According to r2SCAN meta-GGA, TaW3N4 (11-20) (space group P-6m2) (slab thickness = 4.3 Å) has an electronic density of states near the Fermi level (within about 0.2 eV) of 0.561 states/eV per atom.
According to r2SCAN meta-GGA, a film with its surfaces parallel to the (100) planes of Ca2Ir2In (thickness: approx. 10 Å, indexing: ordered cell) has an electronic density of states near the Fermi level (within about 0.2 eV) of 0.458 states/eV per atom.
According to HSEsol, Sc5Ag4In (1 1 0) (space group P4/mmm) (slab thickness = 7.2 Å) has an electronic density of states near the Fermi level (within about 0.2 eV) of 0.746 states/eV per atom.
According to SG4, Y4SiGeS2 (1 0 0) (space group I-4m2) (slab thickness = 5.6 Å) has an electronic density of states near the Fermi level (within about 0.2 eV) of 0.110 states/eV per atom.
According to TM, LaHfRh2 (space group P4/mmm) has an electronic density of states near the Fermi level (within about 0.2 eV) of 0.837 states/eV per atom and a mean magnitude of the group velocity on the Fermi surface of 3.179 10⁵ m/s.
According to DFT (PBEsol), a film with its surfaces parallel to the (100) planes of Pt2Ag5 (≈9-Å-thick layer, film plane {310} in the underlying cubic frame, outermost Ag exchanged for Li) (remark: doubtful) has an electronic density of states near the Fermi level (within about 0.2 eV) of 0.342 states/eV per atom.
At the r2SCAN meta-GGA level, the (010) surface of VCoGe (space group Pnma) (3.6 Å film) shows an electronic density of states near the Fermi level (within about 0.2 eV) of 1.199 states/eV per atom.
At the rev-vdW-DF2 level, Rh4Co5 (1 1 0) (space group I4/mmm) (slab thickness = 10.8 Å) shows an electronic density of states near the Fermi level (within about 0.2 eV) of 1.561 states/eV per atom, a spin polarisation in the vicinity of the Fermi level of -29.41 % and a maximum atom-resolved spin moment of 1.840 μ_B.
As measured, CoNi3 (Fm-3m) has an ordered moment of 1.9 μB (for Co, neutron diffraction). At the optPBE-vdW level, CoNi3 (space group P4/mmm) shows an electronic density of states near the Fermi level (within about 0.2 eV) of 1.165 states/eV per atom, a mean magnitude of the group velocity on the Fermi surface of 2.882 10⁵ m/s, a spin polarisation in the vicinity of the Fermi level of -71.76 % and a maximum atom-resolved spin moment of 1.667 μ_B.
In the lab, Fe3Al (phase not stated) shows an ordered moment of 2.18 μB (for Fe, 0 K, site D). At the PBEsol+SOC level, Fe3Al (space group P63/mmc) shows an electronic density of states near the Fermi level (within about 0.2 eV) of 0.645 states/eV per atom, a maximum atom-resolved spin moment of 2.238 μ_B and a maximum magnitude of the site-projected orbital moment of 0.056 μ_B.
At the HISS level, the (10-10) surface of Ta2PdAl3 (space group P63/mmc) (8.9 Å film) shows an electronic density of states near the Fermi level (within about 0.2 eV) of 0.444 states/eV per atom.
According to TASK, rutile WO2 (1 0 1) (space group P42/mnm) (slab thickness = 9.4 Å) has an electronic density of states near the Fermi level (within about 0.2 eV) of 0.106 states/eV per atom.
At the r2SCAN meta-GGA level, the (001) surface of Ni8SnAs2 (space group P-1) (18.0 Å film) shows an electronic density of states near the Fermi level (within about 0.2 eV) of 0.693 states/eV per atom.
At the r2SCAN meta-GGA level, HfZrCoAs (1 0 0) (space group P21/m) (slab thickness = 9.9 Å) shows an electronic density of states near the Fermi level (within about 0.2 eV) of 0.666 states/eV per atom.
At the HSE06 hybrid DFT level, Zr3ZnIn2 (space group P4/mmm) shows an electronic density of states near the Fermi level (within about 0.2 eV) of 0.490 states/eV per atom.
At the r2SCAN meta-GGA level, Co2AlSi (1 1 0) (space group Fm-3m) (slab thickness = 7.9 Å) shows an electronic density of states near the Fermi level (within about 0.2 eV) of 0.409 states/eV per atom, a spin polarisation in the vicinity of the Fermi level of 5.56 % and a maximum atom-resolved spin moment of 0.783 μ_B.
At the DFT (PBEsol) level, Eu (10-10) (space group P63/mmc) (slab thickness = 9.9 Å) shows an electronic density of states near the Fermi level (within about 0.2 eV) of 2.036 states/eV per atom, a spin polarisation in the vicinity of the Fermi level of 48.15 % and a maximum atom-resolved spin moment of 7.380 μ_B.
At the optB88-vdW level, Y2Au2Bi (1 0 0) (space group P4/mbm) (slab thickness = 7.9 Å) shows an electronic density of states near the Fermi level (within about 0.2 eV) of 0.755 states/eV per atom.
At the HSEsol level, Ta3Ni2 (1 1 0) (space group I4/mmm) (slab thickness = 8.9 Å) shows an electronic density of states near the Fermi level (within about 0.2 eV) of 0.706 states/eV per atom.
According to DFT-LDA, PdTaF6 (space group C2/m) (remark: doubtful: the average over energy may be far from the value at the Fermi level itself, and can even change the other way) has an electronic density of states near the Fermi level (within about 0.2 eV) of 0.682 states/eV per atom.
At the DFT-LDA level, AgAl3 (0 1 0) (space group Pmmn) (slab thickness = 8.0 Å) (remark: doubtful) shows an electronic density of states near the Fermi level (within about 0.2 eV) of 0.351 states/eV per atom.
At the r2SCAN meta-GGA level, Ba3Sr (0 0 1) (space group Cmcm) (slab thickness = 10.3 Å) shows an electronic density of states near the Fermi level (within about 0.2 eV) of 1.268 states/eV per atom.
At the r2SCAN meta-GGA level, LaCoPdP2 (1 1 0) (space group P4/nmm) (slab thickness = 6.2 Å) shows an electronic density of states near the Fermi level (within about 0.2 eV) of 0.646 states/eV per atom.
According to r²SCAN+D4, the (10-11) surface of SrLa2 (space group P-3m1) (15.5 Å film) has an electronic density of states near the Fermi level (within about 0.2 eV) of 1.542 states/eV per atom.
According to HSE06 hybrid DFT, a film with its surfaces parallel to the (10-10) planes of Hf2Co3Ge (thickness ≈ 9 Å, indices referred to the ordered cell, Ni substituted for the outermost Co) has an electronic density of states near the Fermi level (within about 0.2 eV) of 0.605 states/eV per atom.
According to r²SCAN+SOC, LaPt4CuGa2 (11-20) (space group R-3m) (slab thickness = 10.6 Å) has an electronic density of states near the Fermi level (within about 0.2 eV) of 0.414 states/eV per atom.
At the mBEEF level, VCr (space group Cmmm) shows an electronic density of states near the Fermi level (within about 0.2 eV) of 0.868 states/eV per atom and a mean magnitude of the group velocity on the Fermi surface of 4.816 10⁵ m/s.
According to DFT (PBEsol), Sc3CoAl3Sn2 (10-10) (space group P-62m) (slab thickness = 18.0 Å) has an electronic density of states near the Fermi level (within about 0.2 eV) of 0.428 states/eV per atom.
According to DFT-LDA, a film with its surfaces parallel to the (110) planes of SrCaPtAu (~8 Å thick, outermost Au replaced by Pd) (remark: doubtful) has an electronic density of states near the Fermi level (within about 0.2 eV) of 0.308 states/eV per atom.
At the r²SCAN+SOC level, the (11-20) surface of Ta2CN (space group P-6m2) (4.5 Å film) shows an electronic density of states near the Fermi level (within about 0.2 eV) of 0.649 states/eV per atom.
At the DFT (PBEsol) level, a film with its surfaces parallel to the (110) planes of GdPtSi (~7 Å thick, outermost Pt replaced by Ni) shows an electronic density of states near the Fermi level (within about 0.2 eV) of 0.808 states/eV per atom, a spin polarisation in the vicinity of the Fermi level of -4.42 % and a maximum atom-resolved spin moment of 7.004 μ_B.
At the WC level, La5NS4 (1 1 0) (space group I4/mmm) (slab thickness = 8.6 Å) shows an electronic density of states near the Fermi level (within about 0.2 eV) of 0.363 states/eV per atom.